Within RPBE ΔSCF on r2SCAN+rVV10 geometries, a surface Rh atom (bonded to 9 Rh, and to O of the adsorbate; 0.1 Å above the adsorbate-free surface's top heavy atom) beside intact adsorbed iPrOH on bare Rh(111) (coverage 1.01 per nm²) is found to have a Rh 3d5/2 BE (vs. E_F, one-point calibration to experiment) of 307.00 eV and a ΔBE(Rh 3d5/2) vs. the substrate peak of -0.22 eV.